DFT results

A C atom (bonded to 3 C, and to 2 Ru of the surface) of intact adsorbed benzaldehyde on Ru(0001) slab with an ordered (2×2) overlayer of O adatoms in threefold hcp positions (¼ monolayer) (areal coverage of 0.99 per square nanometer) was studied in r²SCAN ΔSCF on r²SCAN+rVV10 geometries (remark: its lab check passed, but had no case like this; a bond of the surface opens), where its core-level C 1s binding energy (from the Fermi level, calibrated to one measured line) equals 284.35 eV.